| Formula | Symmetry | System | Method | Remark | Result |
|---|---|---|---|---|---|
| 4H-SiC | P63mc | Be on Si's site next to P on Si's site, 4H polytype, charge -1, Cs symmetry, atom: the defect's P, with 4 C as neighbours | RPBE at r2SCAN's lattice | - | single-atom (Einstein) wavenumber (stiffest axis, with all other atoms held) 535 cm-1 |
| β-Ga2O3 | C2/m | Li on Ga's site next to interstitial H, charge 0, at a 4-fold site of Ga, C1 symmetry, atom: the defect's Li, with 4 O and 1 H as neighbours | r2SCAN | a nearby empty level may soften the modes too much | single-atom (Einstein) wavenumber (stiffest axis, with all other atoms held) 615 cm-1; single-atom (Einstein) wavenumber (middle axis, with all other atoms held) 505 cm-1; single-atom (Einstein) wavenumber (softest axis, with all other atoms held) 411 cm-1 |
| hafnium zirconate | Pc | Mg_{Hf}, polar orthorhombic phase, Hf and Zr in alternate (001) planes, charge -2, C1 symmetry, atom: the defect's Mg, with 7 O as neighbours | PBEsol at r2SCAN's lattice | - | single-atom (Einstein) wavenumber (stiffest axis, with all other atoms held) 303 cm-1 |
| m-zirconium(IV) oxide | - | Ga_{Zr}-N_{O} pair, charge +4, at a 3-fold site of O, C1 symmetry, atom: the defect's N, with 2 O and 1 Ga as neighbours | r2SCAN | the structure may be metastable in r2SCAN | single-atom (Einstein) wavenumber (stiffest axis, with all other atoms held) 1151 cm-1; single-atom (Einstein) wavenumber (middle axis, with all other atoms held) 1073 cm-1; single-atom (Einstein) wavenumber (softest axis, with all other atoms held) 397 cm-1 |